{"compound": "tetragonal K2CdF2Cl2", "space_group": "I4/mmm, tetragonal", "method": "PBEsol", "mass per unit volume [g/cm^3]": 2.789, "avg. NN distance rNN [Å]": 2.359, "length of lattice vector a [Å]": 5.242, "lattice constant c [Å]": 12.98, "average nearest-neighbor distance at the 2-coordinate Cd site [Å]": 2.143}
{"compound": "rhombohedral lead hafnium titanium oxide Pb2HfTiO6", "space_group": "R3m, rhombohedral", "method": "PBEsol", "mass per unit volume [g/cm^3]": 9.335, "avg. NN distance rNN [Å]": 2.061, "length of lattice vector a [Å]": 5.680, "lattice constant c [Å]": 14.07, "minimum Pb–neighbor distance d_min [Å]": 2.477}
{"compound": "trigonal Lu2Bi2AsCl", "space_group": "P3m1, trigonal", "method": "PBE+D3(BJ)", "mass per unit volume [g/cm^3]": 8.871, "avg. NN distance rNN [Å]": 2.950, "length of lattice vector a [Å]": 3.784, "lattice constant c [Å]": 26.52, "Lu-site bond distance averaged over the first neighbor shell [Å]": 3.175}
{"compound": "tetragonal La3Mo2N3O4", "space_group": "I-4m2, tetragonal", "method": "r2SCAN", "mass per unit volume [g/cm^3]": 7.256, "avg. NN distance rNN [Å]": 2.147, "length of lattice vector a [Å]": 4.005, "lattice constant c [Å]": 20.40, "average nearest-neighbor distance at the 5-coordinate Mo site [Å]": 1.986}